Calculated properties

CuCd2ScTe4 (I-42m)
functional: GAM
elastic constant C13: 25.97 GPa
elastic constant C33: 41.12 GPa
elastic constant C44: 15.94 GPa
Poisson's ratio νH in the Hill approximation: 0.329
isotropic aggregate VP: 3.111 km/s
vt (polycrystal): 1.572 km/s

UNi4In (F-43m), +1% uniaxial strain along [110]
functional: SevenNet-0 (machine-learned potential)
atomic volume: 14.4 Å³ per atom

Nb3VO8 (Pmmm)
functional: SevenNet-l3i5 (machine-learned potential)
Voigt–Reuss–Hill shear modulus: 59.32 GPa
aggregate Young's modulus Y (VRH): 160.1 GPa
Poisson's ratio νH in the Hill approximation: 0.349
isotropic aggregate VP: 6.979 km/s
vt (polycrystal): 3.359 km/s
Debye temperature from elastic wave velocities: 490.5 K

KSrBi (P4/nmm)
functional: HSE
theoretical band-gap energy: 1.15 eV